According to RPBE, bcc niobium metal (remark: not checked against measurements) has a Fermi surface area (both spin channels included) of 76.1 Å⁻², a ⟨v_F⟩ of 6.50 ×10⁵ m/s and a density of states at the Fermi level of 1.52 states/(eV atom). According to TASK, hcp ruthenium metal (remark: not checked against measurements) has a Fermi surface area (both spin channels included) of 67.9 Å⁻², a ⟨v_F⟩ of 8.01 ×10⁵ m/s and a density of states at the Fermi level of 0.749 states/(eV atom). According to LAK, InPdLu in #189 (remark: not checked against measurements) has a Fermi surface area (both spin channels included) of 19.7 Å⁻², a ⟨v_F⟩ of 5.54 ×10⁵ m/s and a density of states at the Fermi level of 0.629 states/(eV atom). At the RPBE level, AgPt5Si in #123 (remark: not checked against measurements) shows a Fermi surface area (both spin channels included) of 35.6 Å⁻², a ⟨v_F⟩ of 5.55 ×10⁵ m/s and a density of states at the Fermi level of 0.816 states/(eV atom). At the LAK level, Co2HfSi2 in #139 (remark: not checked against measurements) shows a Fermi surface area (both spin channels included) of 23.0 Å⁻², a ⟨v_F⟩ of 5.41 ×10⁵ m/s and a density of states at the Fermi level of 0.374 states/(eV atom). At the r2SCAN with spin–orbit coupling level, L12 Ir3Zr (remark: not checked against measurements) shows a Fermi surface area (both spin channels included) of 34.6 Å⁻², a ⟨v_F⟩ of 5.72 ×10⁵ m/s and a density of states at the Fermi level of 0.659 states/(eV atom). According to DFT (PBEsol), scandium digermanide in #63 (remark: not checked against measurements) has a Fermi surface area (both spin channels included) of 24.5 Å⁻², a ⟨v_F⟩ of 7.90 ×10⁵ m/s and a density of states at the Fermi level of 0.374 states/(eV atom). At the RPBE level, CrB-type AlHf (remark: not checked against measurements) shows a Fermi surface area (both spin channels included) of 23.9 Å⁻², a ⟨v_F⟩ of 5.50 ×10⁵ m/s and a density of states at the Fermi level of 0.569 states/(eV atom). According to TASK, L12 Al3Lu in Pm-3m (remark: not checked against measurements) has a Fermi surface area (both spin channels included) of 22.2 Å⁻², a ⟨v_F⟩ of 11.5 ×10⁵ m/s and a density of states at the Fermi level of 0.236 states/(eV atom). According to r2SCAN with spin–orbit coupling, Be2Hf in #191 (remark: not checked against measurements; the lattice has imaginary phonons at 295 K in one or more functionals) has a Fermi surface area (both spin channels included) of 33.6 Å⁻², a ⟨v_F⟩ of 5.60 ×10⁵ m/s and a density of states at the Fermi level of 0.499 states/(eV atom). According to TASK, Cu3Au-type Cu3Pd (remark: not checked against measurements) has a Fermi surface area (both spin channels included) of 37.8 Å⁻², a ⟨v_F⟩ of 9.28 ×10⁵ m/s and a density of states at the Fermi level of 0.357 states/(eV atom). At the r2SCAN with spin–orbit coupling level, L12 In3Y (remark: not checked against measurements) shows a Fermi surface area (both spin channels included) of 26.8 Å⁻², a ⟨v_F⟩ of 9.53 ×10⁵ m/s and a density of states at the Fermi level of 0.501 states/(eV atom). According to HSE06 hybrid DFT, Ag2LiGe in #225 (remark: not checked against measurements) has a Fermi surface area (both spin channels included) of 26.2 Å⁻², a ⟨v_F⟩ of 12.3 ×10⁵ m/s and a density of states at the Fermi level of 0.216 states/(eV atom). According to DFT (PBEsol), Co2ZrSi2 in #139 (remark: not checked against measurements) has a Fermi surface area (both spin channels included) of 25.1 Å⁻², a ⟨v_F⟩ of 4.85 ×10⁵ m/s and a density of states at the Fermi level of 0.461 states/(eV atom). At the TASK level, Cu2Sc in #139 (remark: not checked against measurements) shows a Fermi surface area (both spin channels included) of 21.3 Å⁻², a ⟨v_F⟩ of 6.78 ×10⁵ m/s and a density of states at the Fermi level of 0.326 states/(eV atom). At the r2SCAN meta-GGA level, fcc gold (remark: not checked against measurements) shows a Fermi surface area (both spin channels included) of 35.9 Å⁻², a ⟨v_F⟩ of 14.5 ×10⁵ m/s and a density of states at the Fermi level of 0.269 states/(eV atom). According to r2SCAN with spin–orbit coupling, theta-CuAl2 in I4/mcm (remark: not checked against measurements) has a Fermi surface area (both spin channels included) of 39.1 Å⁻², a ⟨v_F⟩ of 12.1 ×10⁵ m/s and a density of states at the Fermi level of 0.313 states/(eV atom). At the RPBE level, V3PN in #63 (remark: not checked against measurements) shows a Fermi surface area (both spin channels included) of 29.0 Å⁻², a ⟨v_F⟩ of 2.78 ×10⁵ m/s and a density of states at the Fermi level of 0.811 states/(eV atom). At the HSE06 hybrid DFT level, hexagonal WC in P-6m2 (remark: not checked against measurements) shows a Fermi surface area (both spin channels included) of 7.60 Å⁻², a ⟨v_F⟩ of 6.74 ×10⁵ m/s and a density of states at the Fermi level of 0.0845 states/(eV atom). According to DFT (PBEsol), AlAgLi2 in #216 (remark: not checked against measurements) has a Fermi surface area (both spin channels included) of 34.8 Å⁻², a ⟨v_F⟩ of 10.5 ×10⁵ m/s and a density of states at the Fermi level of 0.320 states/(eV atom). According to TASK, PdY in #63 (remark: not checked against measurements) has a Fermi surface area (both spin channels included) of 24.8 Å⁻², a ⟨v_F⟩ of 6.21 ×10⁵ m/s and a density of states at the Fermi level of 0.603 states/(eV atom). According to r2SCAN with spin–orbit coupling, rock-salt zirconium mononitride in #225 (remark: not checked against measurements) has a Fermi surface area (both spin channels included) of 45.5 Å⁻², a ⟨v_F⟩ of 10.8 ×10⁵ m/s and a density of states at the Fermi level of 0.324 states/(eV atom). At the TASK level, tetragonal tin monophosphide (remark: not checked against measurements) shows a Fermi surface area (both spin channels included) of 23.9 Å⁻², a ⟨v_F⟩ of 15.1 ×10⁵ m/s and a density of states at the Fermi level of 0.226 states/(eV atom). At the r2SCAN meta-GGA level, half-Heusler ZnNiSb (remark: not checked against measurements) shows a Fermi surface area (both spin channels included) of 31.0 Å⁻², a ⟨v_F⟩ of 9.23 ×10⁵ m/s and a density of states at the Fermi level of 0.361 states/(eV atom). At the r2SCAN meta-GGA level, zirconium monophosphide in #225 (remark: not checked against measurements) shows a Fermi surface area (both spin channels included) of 32.2 Å⁻², a ⟨v_F⟩ of 8.68 ×10⁵ m/s and a density of states at the Fermi level of 0.456 states/(eV atom). According to r2SCAN meta-GGA, B2 BeCu (remark: not checked against measurements) has a Fermi surface area (both spin channels included) of 48.1 Å⁻², a ⟨v_F⟩ of 12.3 ×10⁵ m/s and a density of states at the Fermi level of 0.233 states/(eV atom). According to r2SCAN meta-GGA, ε-SnCu3 in #59 (cell chosen so that a < b) (remark: not checked against measurements) has a Fermi surface area (both spin channels included) of 31.5 Å⁻², a ⟨v_F⟩ of 11.2 ×10⁵ m/s and a density of states at the Fermi level of 0.250 states/(eV atom). At the r2SCAN meta-GGA level, Co2YB2 in #139 (remark: not checked against measurements) shows a Fermi surface area (both spin channels included) of 21.3 Å⁻², a ⟨v_F⟩ of 5.52 ×10⁵ m/s and a density of states at the Fermi level of 0.293 states/(eV atom). At the r2SCAN meta-GGA level, Cu5Ca in #191 (remark: not checked against measurements) shows a Fermi surface area (both spin channels included) of 31.6 Å⁻², a ⟨v_F⟩ of 8.48 ×10⁵ m/s and a density of states at the Fermi level of 0.366 states/(eV atom). According to r2SCAN with spin–orbit coupling, scandium monogermanide in #63 (remark: not checked against measurements) has a Fermi surface area (both spin channels included) of 19.2 Å⁻², a ⟨v_F⟩ of 5.13 ×10⁵ m/s and a density of states at the Fermi level of 0.471 states/(eV atom). According to RPBE, Cu2LiSi in #225 (remark: not checked against measurements) has a Fermi surface area (both spin channels included) of 32.6 Å⁻², a ⟨v_F⟩ of 10.6 ×10⁵ m/s and a density of states at the Fermi level of 0.239 states/(eV atom). According to LAK, L12 Rh3Zr (remark: not checked against measurements) has a Fermi surface area (both spin channels included) of 41.3 Å⁻², a ⟨v_F⟩ of 5.76 ×10⁵ m/s and a density of states at the Fermi level of 0.789 states/(eV atom).